First-principles data

Crystal, System, Functional, Remark, Infrared intensity per cell for polarization perpendicular to the surface [km/mol]
alpha-quartz SiO2(10-10) carrying 7.6 vicinal silanols per square nanometre, "band of the Si-O stretch of O bonded to Hf and Si (mixed with the bend of OH bonded to Hf and Si; one mode per cell) at the reacting site after the step O-H* + HfCl4 → O-HfCl3* + HCl, 1.3 nm² supercell", PBEsol, not checked against measurements; the product may have lower forms, 160